| formula | theory | remark | result |
|---|---|---|---|
| CH$_2$CH* on Ir(211) | RPBE//rev-vdW-DF2 | the same calculation in rev-vdW-DF2 missed its lab check | formation energy w.r.t. CH$_4$(g) + H$_2$(g) 1.41 eV |
| the reaction TiCl4* + Al* → TiCl3* + AlCl* on Al-terminated γ-TiAl(110) | harmonic transition-state theory on r2SCAN+rVV10//rev-vdW-DF2 | the same calculation in rev-vdW-DF2 missed its lab check on barriers; the saddle is only one stage's, and another may be higher; DFT didn't follow the whole path; the slab's lower magnetic state isn't used | log10 k$_{fwd}$ (s⁻¹ per site, unit coverages) at 200 °C 10.1; log10 k$_{fwd}$ (s⁻¹ per site, unit coverages) at 300 °C 10.5; log10 k$_{fwd}$ (s⁻¹ per site, unit coverages) at 400 °C 10.8 |
| the reaction cyclo[C(CH2CH3)(SiI3)CHCHCHCH]* → cyclo[C(CH2CH3)(SiI2)CHCHCHCH]* + I* on Ni-terminated δ-Ni2Si(100) (axes b < a < c) | harmonic transition-state theory on rev-vdW-DF2 | this method missed its lab check on barriers | 200 °C forward rate constant, log10(k/s⁻¹) 8.9; 300 °C forward rate constant, log10(k/s⁻¹) 9.5; 400 °C forward rate constant, log10(k/s⁻¹) 9.9; log10 of the reverse rate coefficient in s⁻¹ per surface site at 300 °C, for unit coverages of the reacting species -13.7; log₁₀ of the surface reaction probability per collision from the gas phase at 300 °C 0.0 |
| carbon-depositing step CNH$_2$* → NH$_2$* + C* on silicon-terminated Mo$_3$Si(110) | r2SCAN+rVV10//rev-vdW-DF2 | not checked against measurements | reaction energy for separately adsorbed reactants and products 0.04 eV |